tungsten diarsenide [C2/m, No. 12] by DFT-PBEsol => calculated E_gap 0.00 eV
Si: the Si(001) surface with 2 F added, structure 58cebb by our DFT code (PBEsol) => E − E_start -0.33 eV
WSe2, doped with 10^19.5 cm⁻³ Nb, grown at 700 °C with anion share 0.5 by VASP (PBEsol) (remark: an upper limit) => log10 of the number of compensating elementary charges per cm³ 12
gadolinium oxybromide [R-3m, No. 166] by r2SCAN+rVV10 => net magnetization 0.00 μ_B/atom
CuRh3Te6 [R-3], (0001) surface by RPBE => RPBE adsorption energy of CH3 0.77 eV
bismuth oxyiodide [R-3m, No. 166], nonmagnetic calculation by r2SCAN+rVV10 => ΔEf -0.97 eV/atom
K3Nb3O6(BO3)2 [P31m, No. 157] by DFT-r2SCAN => ΔEf -2.75 eV/atom
GaSe-based alloy (InSe fraction: 50%, dopant: Cd, doping level: 10^16.3/cm³, growth temp.: 575 °C, anion share: 0.7) by our DFT code (r2SCAN) => log10 p (cm^-3) 16.25, acceptor level above the valence band maximum 0.0915 eV, log10 of the number of compensating elementary charges per cm³ 13.42, dopant supersaturation -0.313 eV